transition-state theory on r²SCAN+rVV10 (no better than guessing on published processes) predicts that the initial uptake of bis(cyclopentadienyl)cobalt after the inhibitor butanethiol (100 Pa; a layer with a one-molecule gap in each cell wherever it stays) on Cu(111) (bare) versus SiOCH, represented by methylated amorphous SiO₂ with 2.8 Si–CH₃ and 1.4 OH per nm² (precursor gas at 10 Pa) (remark: this method missed its lab check on sticking probabilities; first steps on ideal surfaces, not a film's selectivity; one patch of a glass that a learned potential made; the slab may have a lower form; this approach missed its lab check on selectivity; uptake on Cu(111) is rough) has a log10 of the uptake rate on Cu(111) over that on SiOCH (150 °C) of -12.5 and a log10 of the uptake rate on Cu(111) over that on SiOCH (250 °C) of -10.4.